DFT results

compound	symmetry	system	method	energy relative to the unstrained structure [meV/atom]	direction-averaged in-plane stress σip (positive for tension) [GPa]
rhombohedral Cd4SSeTe2	R3m, no. 160	+4.5% biaxial strain in the (0001) plane	PBE	25.90	2.858